TiO2(B) (space group C2/m), +3.6% uniaxial strain along [010], other dimensions held | DFT-LDA | m_e* 2.31 m0 [measured: unstrained TiO2 (anatase, I41/amd): electron mass = 1 m_e (single crystal)]
Si2GeO6 (space group C2, #5), -1% isotropic strain within the (001) plane | DFT (PBE) | m_e* 0.53 m0